First-principles data

crystal	symmetry	case	theory	remark	result
LaCuF6	R-3	-	DFT-PBEsol	doubtful	directional harmonic mean hole mass ⟨1/mh*⟩⁻¹ 2.459 m_0
Cu3NbSeTe3	R3m	-	DFT-r2SCAN	-	ΔEf -0.43 eV atom⁻¹
Ca3BiClBr2	P4/mmm	-	SevenNet-0+D3(BJ) (machine-learned potential)	-	lowest optical-branch frequency at the BZ center (negative for an imaginary mode) -34.66 cm⁻¹
PdSn3Bi3	I4mm	-	AM05	-	density of electronic states g(E) within roughly 0.2 eV on either side of the Fermi level 0.551 states/eV per atom
Hf3Ga5	Pmmm	-	DFT-r2SCAN	-	density of electronic states g(E) within roughly 0.2 eV on either side of the Fermi level 0.428 states/eV per atom
Sc2BiSe	R3m	-	DFT (LDA)	-	density of electronic states g(E) within roughly 0.2 eV on either side of the Fermi level 0.671 states/eV per atom; avg. Fermi velocity vF 3.020 10⁵ m/s
Cs3K3Bi2	P3m1	on the lattice of Cs3Rb3Bi2	DFT-HSE06	-	mean nearest-neighbour distance 3.856 Å; K-site bond distance averaged over the first neighbor shell 4.143 Å
ordered KTa0.5Nb0.5O3	Cm	-	GW (G0W0@r2SCAN)	-	calculated min. direct gap 3.775 eV
SbF3 (antimony trifluoride)	Ama2	-	r2SCAN+D3(BJ)	-	calculated min. direct gap 5.468 eV
SiH8	I-4m2	at 2 GPa	HSE06+D3	-	lowest optical-branch frequency at the BZ center (negative for an imaginary mode) 102.5 cm⁻¹
C10H6Te2	P-1	-	r2SCAN+D3(BJ)	-	calculated band gap 2.09 eV
Sr2Ca2AsBiO	I4mm	-	DFT-r2SCAN	doubtful	directional harmonic mean hole mass ⟨1/mh*⟩⁻¹ 0.317 m_0